Q: What does optB88-vdW//rev-vdW-DF2 give for atomic N adsorbed on Al/Co-terminated CoAl(110) precovered with 6.6 AlCl per nm² (0.91 nm² cell) (remark: the same calculation in rev-vdW-DF2 missed its lab check on clean surfaces)?
A: The E_f (vs. NH3(g), H2(g)) is 0.47 eV and the adsorption energy relative to that on the clean surface (positive = destabilized) is 0.45 eV.

Task: estimate the r²SCAN molecular dynamics result for one impact of a neutral 25 eV Ar atom on reconstructed bare β-Si3N4(0001) (incident along the normal, aimed at a point 0.1 Å from the highest atom, which is N, on a line that passes 0.10 Å from N at the top and 1.47 Å from Si 0.6 Å below the top, slab at 0 K) (remark: not checked against measurements; one trajectory, not a mean).
Answer: kinetic energy of the scattered Ar 1.33 eV, E_f/E_i of the scattered Ar 5.3 %, polar emission angle of reflected argon, measured from the target normal 47 degrees and total scattering angle of reflected Ar with respect to the incident beam direction 133 degrees

Q: What does optB88-vdW//rev-vdW-DF2 give for the reaction CoCp(CO)2* → Co(CO)2* + (Cp)* on Co/Si-terminated CoSi(100) precovered with 1.9 (Cp) per nm² (1.56 nm² cell) (remark: the same calculation in rev-vdW-DF2 missed its lab check on clean surfaces' barriers; the barrier may be far too high, as the path may not begin at the reactant's lowest pose)?
A: The apparent activation barrier, referenced to the gas-phase reactant is -1.35 eV.

Q: What does DFT-r2SCAN give for a S-on-C substitution next to a C self-interstitial in 4H-silicon carbide (on the hexagonal site of C, net spin 1 μB at charge +1 and 0 μB at charge 0, in a metastable form at charge 0) (remark: such values missed their lab check)?
A: The structural relaxation energy of the q = +1 state from the atomic positions of the q = 0 state is 0.54 eV, the S (q = +1, from the q = 0 geometry) is 14, the effective phonon energy ħΩ in charge state +1, along the +1/0 configuration coordinate is 34 meV, the structural relaxation energy of the q = 0 state from the atomic positions of the q = +1 state is 0.48 eV, the S (q = 0, from the q = +1 geometry) is 9.4 and the effective phonon energy ħΩ in charge state 0, along the +1/0 configuration coordinate is 44 meV.